DFT results

| Formula | Case | Theory | Remark | Thickness d from the bottommost to the topmost atom [Å] | Distance from a substituted site to the nearest host atom in the film [Å] |
|---|---|---|---|---|---|
| Au$_2$Ag$_3$ | (0001)-oriented film, thickness ≈ 12 Å, indexed as {111} in the underlying cubic cell, Cu substituted for the outermost Ag | PBEsol | doubtful | 8.725 | 2.621 |